{"compound": "Sc6MoO12 (scandium molybdenum oxide)", "space_group": "R-3, rhombohedral", "method": "r2SCAN", "Debye velocity vD [km s⁻¹]": 4.76, "fastest elastic wave speed in any crystal direction [km s⁻¹]": 8.75, "minimum sound velocity over all directions [km s⁻¹]": 3.46, "acoustic impedance Z (polycrystal) [MRayl]": 35.1, "κ_min (Cahill, 300 K) [W/m·K]": 1.39}
{"compound": "HgCd3S4", "space_group": "P-43m", "system": "interstitial H", "method": "r2SCAN+rVV10, against HSE06's band edges", "formation energy of H_i⁺ at the VBM [eV]": 0.07}
{"compound": "Ho-Fe-Co compound HoFeCo", "space_group": "Imma, orthorhombic", "method": "r2SCAN", "atomic volume [Å³ per atom]": 15.7}
{"compound": "Pd5AlP (palladium aluminum phosphide)", "space_group": "P4/mmm, tetragonal", "method": "r2SCAN", "crystal density [g cm⁻³]": 9.55, "E_compound − E_competing phases [meV atom⁻¹]": -31, "cohesive energy of the solid [eV/atom]": 4.60, "electronic DOS g(EF) [per eV per atom]": 0.13}
{"compound": "Hf3NiGe3 (hafnium nickel germanide)", "space_group": "C2/m, monoclinic", "system": "(001) slab, nonmagnetic calculation", "method": "PBEsol", "E_surf [J m⁻²]": 1.68}
{"compound": "Sr7PbTi12O32 (strontium lead titanium oxide)", "space_group": "Cm, monoclinic", "method": "HSE06", "calculated Eg (with SOC) [eV]": 3.62, "crystal density [g cm⁻³]": 4.59, "E_compound − E_competing phases [meV atom⁻¹]": 29}
{"compound": "Cu2HgSnTe3S", "space_group": "Cm, monoclinic", "system": "(010) slab", "method": "r2SCAN", "r2SCAN molecular adsorption energy of CH4 [eV]": -0.08}
{"compound": "KPb3Te4 (potassium lead telluride)", "space_group": "Cmmm, orthorhombic", "system": "(201) slab", "method": "r2SCAN+rVV10", "E_surf [J m⁻²]": 0.28}
{"compound": "SrNiTeO6", "space_group": "P312, trigonal", "method": "r2SCAN+U+rVV10", "crystal density [g cm⁻³]": 5.23, "E_compound − E_competing phases [meV atom⁻¹]": 12}
{"compound": "α-LiAlH4", "method": "HSE06", "ΔEf [eV/atom]": -0.18, "measured": "formation enthalpy = -116.3 kJ/mol (298.15 K)"}
{"compound": "SrGeN2", "space_group": "P21/c", "method": "r2SCAN+rVV10", "modulus of rigidity [GPa]": 34, "Young's modulus [GPa]": 92}
{"compound": "La4NiSi5O18", "space_group": "Pm, monoclinic", "method": "r2SCAN", "ΔEf [eV/atom]": -3.04}
{"compound": "Y4CuTe3 (yttrium copper telluride)", "space_group": "Cmmm, orthorhombic", "method": "HSE06", "calculated VBM–CBM gap [eV]": 0.00}
{"compound": "Ca-Au compound Ca5Au2", "space_group": "C2/c, monoclinic", "system": "(111) slab", "method": "r2SCAN", "E_surf [J m⁻²]": 0.60}
{"compound": "SrLa2Ta2N6 (strontium lanthanum tantalum nitride)", "space_group": "I4/mmm, tetragonal", "method": "HSEsol", "calculated direct band gap [eV]": 0.83, "crystal density [g cm⁻³]": 8.17, "E_compound − E_competing phases [meV atom⁻¹]": -4}
{"compound": "stannite CuZn2InSe4", "method": "r2SCAN+rVV10", "ΔEf [eV/atom]": -0.68}